Calculated properties

With DD-RSH-CAM, we obtain for silicon replacing sulfur in zinc-blende ZnS in F-43m a distance from the Si atom to its nearest neighbour, Zn (charge 0) of 2.35 Å, a displacement of the Si atom from the lattice site (charge 0) of 0.07 Å, a distance from the Si atom to its nearest neighbour, Zn (charge -1) of 2.30 Å, a displacement of the Si atom from the lattice site (charge -1) of 0.11 Å, a distance from the Si atom to its nearest neighbour, Zn (charge -2) of 2.27 Å and a displacement of the Si atom from the lattice site (charge -2) of 0.05 Å.